{"compound": "RhAg₄", "space_group": "No. 87", "method": "AM05", "formation energy [eV/atom]": 0.17}
{"compound": "In₄AuSbAs₄", "space_group": "No. 44", "method": "HSE06", "formation energy [eV/atom]": -0.17}
{"compound": "Ag2CuAsO4", "space_group": "P1", "method": "r2SCAN", "formation energy [eV/atom]": -0.77}
{"compound": "ScTiPt2", "space_group": "Pmma", "method": "r2SCAN", "remark": "doubtful: it includes the strain energy of another functional's geometry", "formation energy [eV/atom]": -1.12}
{"compound": "MoPtSe₄", "space_group": "No. 187", "method": "r2SCAN", "remark": "doubtful: it includes the strain energy of another functional's geometry", "formation energy [eV/atom]": -0.31}
{"compound": "TaNbSi₃As", "space_group": "No. 8", "method": "PBEsol", "formation energy [eV/atom]": -0.21}
{"compound": "Ra₃BaO₄", "space_group": "No. 65", "method": "HSE06", "formation energy [eV/atom]": -2.41}
{"compound": "CdSb2PbO6", "space_group": "R3", "method": "r2SCAN+rVV10", "formation energy [eV/atom]": -1.23}
{"compound": "RbCu₃TeSe", "space_group": "No. 156", "method": "LDA", "formation energy [eV/atom]": -0.25}
{"compound": "La₄SnSeS₂", "space_group": "No. 119", "method": "r2SCAN", "formation energy [eV/atom]": -2.00}
{"compound": "Ga₂AlBN₄", "space_group": "No. 111", "method": "SCAN+rVV10", "formation energy [eV/atom]": -0.92}
{"compound": "WNi₂", "space_group": "No. 191", "method": "WC", "formation energy [eV/atom]": -0.06}
{"compound": "TaRuIrRh", "space_group": "No. 47", "method": "SCAN+rVV10", "formation energy [eV/atom]": -0.61}
{"compound": "Al₃Ga₂As₅", "space_group": "No. 160", "method": "optB88-vdW", "remark": "doubtful: it includes the strain energy of another functional's geometry", "formation energy [eV/atom]": -0.47}
{"compound": "AlB6N4P3", "space_group": "R3m", "method": "AM05", "remark": "doubtful: it includes the strain energy of another functional's geometry", "formation energy [eV/atom]": -0.58}
{"compound": "YGaAlN₃", "space_group": "No. 186", "method": "PBEsol", "formation energy [eV/atom]": -1.01}
{"compound": "Pb3GeSe4", "space_group": "R-3m", "method": "SOGGA11", "formation energy [eV/atom]": -0.40}
{"compound": "V₄PdZn", "space_group": "No. 123", "method": "PBEsol", "formation energy [eV/atom]": -0.06}
{"compound": "Cd₃HgSe₂Te₂", "space_group": "No. 156", "method": "PBEsol", "formation energy [eV/atom]": -0.39}
{"compound": "TiVW₂N₂", "space_group": "No. 44", "method": "PET-OMAD-S (machine-learned potential)", "formation energy [eV/atom]": -0.74}
{"compound": "Hf₂CrPd", "space_group": "No. 225", "method": "r2SCAN", "formation energy [eV/atom]": -0.14}
{"compound": "LaPt₂CuSi₂", "space_group": "No. 164", "method": "AM05", "remark": "doubtful: it includes the strain energy of another functional's geometry", "formation energy [eV/atom]": -0.86}
{"compound": "CsIrS₂", "space_group": "No. 194", "method": "r2SCAN", "formation energy [eV/atom]": -0.83}
{"compound": "Sr₂Pd", "space_group": "No. 139", "method": "AM05", "formation energy [eV/atom]": -0.32}
{"compound": "HT-TiPtGe", "method": "r2SCAN", "formation energy [eV/atom]": -0.86}
{"compound": "TaTi₃CN", "space_group": "No. 8", "method": "PET-OMat-S (machine-learned potential)", "formation energy [eV/atom]": -0.93}
{"compound": "Mg₂CdZnTe₄", "space_group": "No. 8", "method": "MACE-MPA-0+D3(BJ) (machine-learned potential)", "formation energy [eV/atom]": -0.57}
{"compound": "BaCaZr₂O₆", "space_group": "No. 44", "method": "SevenNet-l3i5+D3(BJ) (machine-learned potential)", "formation energy [eV/atom]": -3.29}
{"compound": "NaScS₂", "space_group": "No. 166", "method": "mBEEF", "formation energy [eV/atom]": -1.98}
{"compound": "Cu₂TlAlS₄", "space_group": "No. 82", "method": "PBEsol", "formation energy [eV/atom]": -0.54}
{"compound": "Zr₄AsC₂S", "space_group": "No. 187", "method": "PBEsol", "formation energy [eV/atom]": -1.29}
{"compound": "RbKAuP", "space_group": "P21/m", "method": "PET-OMAD-S (machine-learned potential)", "formation energy [eV/atom]": -0.45}